Calculated properties

Q: What does TASK give for interstitial In near the a-HfO₂/a-In₃GaZn₂O₈ interface (0.7 Å into the amorphous In3GaZn2O8 from interface 1, bonded to 5 O at charge +3, bonded to 1 Hf + 3 O + 1 Zn at charge +1) (remark: one site in one model; shallow levels aren't counted)?
A: The thermodynamically stable charge state with E_F at the valence band maximum of amorphous In₃GaZn₂O₈ is 3 e and the most stable charge state when E_F lies at the CBM of a-In₃GaZn₂O₈ is 1 e.

Task: estimate the HISS result for aluminum substituting for indium near the interface of amorphous Al₂O₃ on amorphous In₃GaZn₂O₈ (0.1 Å into the amorphous Al2O3 from interface 1, at a site bonded to 5 O) (remark: one site in one model; shallow levels aren't counted).
Answer: thermodynamically stable charge state with E_F at the valence band maximum of amorphous In₃GaZn₂O₈ 2 e and most stable charge state when E_F lies at the CBM of a-In₃GaZn₂O₈ 0.00 e